Calculated properties

[r2SCAN] substitutional F on the O site in amorphous In-Zn-O (In:Zn = 1:1), per-site values, averaged (remark: a learned potential made the glass; not checked against measurements; a lower hop is often missed; one hop doesn't show how mobile it is; the sites that gave a value needn't be typical): lowest single-hop barrier (charge +1, F moves to another place) = 1.67 eV
[r2SCAN] GaAs (F-43m) with Hf on 3.12% of the Ga sites (6.9×10²⁰ cm⁻³), periodic array of neutral dopants, at the undoped r2SCAN lattice, no spin-orbit coupling (remark: not checked against measurements; dopant states pin the Fermi level, so the carrier count is an estimate): magnetic moment per dopant = 0.93 μB, magnetic moment on Hf = 0.41 μB, magnetic moment on Hf's neighbors = -0.03 μB
[r2SCAN+rVV10] α-cristobalite SiO2(101) with 4.9 single silanols per nm², reaction O-SiHMe2* + O3 → O-SiMe2(OOOH)* (oxidant's insertion; following O-H* + SiH2Me2 → O-SiHMe2* + H2; the grafted Si is bonded to one O of the surface), 1.63 nm² cell: zero-point correction to the activation barrier (from the adsorbed state) = -0.06 eV, zero-point correction to the transition-state energy (relative to the separated reactants) = -0.03 eV, zero-point correction to the adsorption energy before reaction = 0.03 eV, zero-point correction to the reaction energy (from the separated reactants to the product) = 0.18 eV
[rev-vdW-DF2//r2SCAN+rVV10] bare monoclinic HfO2(-111), reaction SiMe3(NHSiMe3) → SiMe3* + NHSiMe3* (dissociative adsorption), 1.31 nm² cell (remark: r2SCAN+rVV10 missed its lab check on barriers): activation barrier (from the adsorbed state) = 0.50 eV, transition-state energy (relative to the separated reactants) = -0.74 eV, reverse barrier = 1.19 eV, overall barrier (largest rise from any state to a later one) = 0.50 eV
[r2SCAN+rVV10] vacuum-separated ZrO₂ (001) slab containing 6 cation planes and constructed from the non-centrosymmetric orthorhombic structure (space group Pca2_1), polar axis along c, 1×2 supercell (53 Å²) with 2 OH⁻ adsorbed on the positive surface and 2 H⁺ on the negative, 1 Sn substituting for Zr in the negative surface's outermost cation layer (remark: not checked against measurements): solution energy (taking up rutile SnO2 and giving off monoclinic ZrO2) = 0.182 eV per Sn
[rev-vdW-DF2] H/RuAl(110) (Al–Ru-terminated surface), weakest-bound H at 10.5 atoms/nm² (8/cell), most stable site, others still adsorbed: largest displacement of a host atom (in the cell, from all its H atoms together) = 0.11 Å, strain energy of the host lattice (in the cell, from all its H atoms together) = 0.24 eV
[HSE06] Si dangling bond bonded to two Si atoms and one Ge atom near the SiO₂/strained Si₀.₇₅Ge₀.₂₅(110) interface, Si₀.₇₅Ge₀.₂₅ at the in-plane lattice constant of Si, 0.8 Å into the Si0.75Ge0.25 from interface 2, total charge +1, reaction: Si-H + H on an anion → bare Si + H2 (remark: one path at one site in one model; the H2 is bound to the site; this method missed its lab check): reverse barrier = 0.21 eV
[HSE06] 4H-SiC in P63mc, Au on Si's site, 4H polytype, charge +1, spin 1, on the hexagonal site of Si, about Cs symmetry, nucleus: C with 4 Si at 1.88 to 1.89 Å, 6.38 Å from the atom with the most spin, mean of 3 alike (remark: the ground state is unsure): isotropic ¹³C hyperfine coupling a = 6.86 MHz, axial ¹³C hyperfine coupling b (A∥ = a + 2b) = 1.98 MHz, net spin on the atom (in its Voronoi cell) = 0.035 electrons, net s spin on the atom (in its PAW sphere) = 0.003 electrons, net p spin on the atom (in its PAW sphere) = 0.021 electrons
[rev-vdW-DF2] bilayer of α-In2Se3-type Al2Te3 (fourfold side down) on α-In2Se3-type Al2Te3 (fourfold side up) midway between AcBbA BaAcB and AcBbA CbBaC stacking, atomic planes listed from the bottom, A/B/C for anions and a/b/c for cations (remark: not checked against measurements; sensitive to the choice of valence shells): energy relative to AcBbA BaAcB stacking = 16.42 meV per unit cell, interlayer spacing between the facing atomic planes = 3.623 Å
[G0W0@ωB97X-D3(BJ)//ωB97X-D3(BJ)] gaseous GeH3Me, name: methylgermane: binding energy of occupied level 1 (counted from the highest, with levels of like energy grouped) = 11.5 eV, binding energy of occupied level 2 (counted from the highest, with levels of like energy grouped) = 12.0 eV, binding energy of occupied level 3 (counted from the highest, with levels of like energy grouped) = 14.6 eV, binding energy of occupied level 4 (counted from the highest, with levels of like energy grouped) = 18.1 eV
[RPBE] indium adatom on tungsten (110) (remark: the same calculation in r2SCAN+rVV10 missed its lab check on barriers): hopping diffusion barrier in the easiest direction = 0.186 eV
[LDA] perovskite phase of LaLuO₃, (111) film at 0% biaxial strain, space group Pnma, pseudocubic axes a ≤ b ≤ c, single domain at 0 K and fixed strain (remark: not checked against measurements): mean static permittivity = 29.6, static permittivity normal to the film = 30.6, static permittivity along a = 26.6, static permittivity along b = 26.6, static permittivity along c = 35.7
[r2SCAN on HSE06 geometries] rutile GeO₂ in No. 136, Mo incorporated on the Ge sublattice, charge 0, spin 1, about D2h symmetry, nucleus: O with 2 Ge at 1.86 to 1.88 Å and 1 Mo at 1.99 Å, 1.99 Å from the atom with the most spin, mean of 4 alike: quadrupole coupling eQVzz/h of ¹⁷O = 5.55 MHz, net spin on the atom (in its Voronoi cell) = 0.067 electrons
[HSE06] V_Al near the Al₀.₂₅Ga₀.₇₅N/GaN(0001) interface, with the Al₀.₂₅Ga₀.₇₅N pseudomorphic, d = 3.5 Å into Al₀.₂₅Ga₀.₇₅N from interface 2, (000-1) N-face of GaN abutting Al₀.₂₅Ga₀.₇₅N, NN: 4 N (remark: one site in one model; a metastable level; the defect moves or rebonds away from this site; this method missed its lab check): transition level above valence band of GaN (+3/+2) = 0.87 eV, transition level below conduction band of GaN (+3/+2) = 2.35 eV, transition level above valence band of Al0.25Ga0.75N (+3/+2) = 1.11 eV, transition level below conduction band of Al0.25Ga0.75N (+3/+2) = 2.61 eV
[r2SCAN] amorphous In-Ga-Zn oxide (In:Ga:Zn = 1:2:1), O atom (bonded to 1 In, 2 Ga and 1 Zn; to 1 In and 2 Ga without the defect; 3.66 Å from the defect) at an O vacancy (charge +2; the missing O was bonded to 2 Ga and 2 Zn; nearest metals Ga at 2.1 Å, Zn at 2.2 Å, Zn at 2.5 Å, Ga at 2.6 Å and Ga at 3.4 Å) (remark: such values missed their lab check; a learned potential made the glass): quadrupole coupling C_Q of ¹⁷O = -2.35 MHz, field-gradient asymmetry η = 0.50
[r2SCAN+rVV10 with HSE06 band edges + a hydrogenic model with r2SCAN's band mass] alpha-Bi₂Te₃, Br incorporated on the Te sublattice, 3a site, 6-fold coordinated by Bi, average neighbour distance 3.27 Å, at the chemical potentials giving the lowest formation energy, μ_Br = -1.19 eV and μ_Te = -0.45 eV referenced to the elements (remark: not checked against measurements): formation energy with Fermi level at valence band top (charge 0) = 0.47 eV